Simulation summary

- SiOCN (amorphous, 11 at% H, model formula Si₄₀O₄₀N₁₈C₁₀H₁₄), reaction Si-O + CH3OH → Si-OCH3 + H-O of one molecule with one Si-O bond, in the transition-state structure for one 1.63 Å bond of the attacked SiO4 unit, selected for a low-energy TS, the leaving O bridging 2 Si at an angle of 156°: r2SCAN+rVV10 (remark: the glass is a bond-switching model) imaginary wavenumber with the rest of the glass held still 527 cm-1, distance from the attacked Si to the leaving O 1.96 Å, distance from the attacked Si to the molecule's O 1.79 Å, distance from the molecule's O to the transferred H 1.27 Å, distance from the leaving O to the transferred H 1.15 Å
- SiHCl3 adsorbed on Ni-terminated δ-Ni2Si(100) (axes b < a < c) precovered with 5.7 Cl per nm², 1.05 nm² cell: optB88-vdW//rev-vdW-DF2 (remark: the same calculation in rev-vdW-DF2 missed its lab check on clean surfaces; an adsorbed state may be short-lived; it may split as it lands) change in adsorption energy from the clean surface (positive if weaker) 0.58 eV